Simulation summary

Sn2GeSiO8 (C2), neutral vacancy on the O sublattice (next to 1 Ge), 24 atoms/cell
functional: HSE06@PBE
theoretical largest gap near E_F: 2.306 eV
theoretical E_gap (HOMO-LUMO): 2.306 eV

(11-20)-oriented MgCdZn2S4 surface (P3m1), slab thickness = 9.8 Å
functional: HSE06 hybrid DFT
ionization energy: 6.85 eV